First-principles data

compound; case; theory; remark; ⁶⁷Zn quadrupole coupling C_Q (eQV_zz/h) [MHz]
a-InGaZnO4 (cooling rate 3 K/ps); "Zn atom (bonded to 4 O and 1 H; to 5 O without the defect; 1.76 Å from the defect) at an O vacancy holding one H (charge -1; as H on metal; the missing O was bonded to 1 In, 1 Ga and 1 Zn; nearest metals In at 1.7 Å, Ga at 1.8 Å, Zn at 2.1 Å, Zn at 2.8 Å and Ga at 3.1 Å)"; LAK on r2SCAN geometries; "such values missed their lab check; a learned potential made the glass; metals trap two of the electrons, and in HSE06 such forms are almost never as stable as charge +1"; 23.5